Calculated properties

Ti2Mo4CoAl [R-3m] was studied in r2SCAN, where its formation energy from the elements equals -0.17 eV/atom. Within r²SCAN+rVV10, Ga3Cl7 [Pna21] is found to have a formation energy from the elements of -1.29 eV/atom.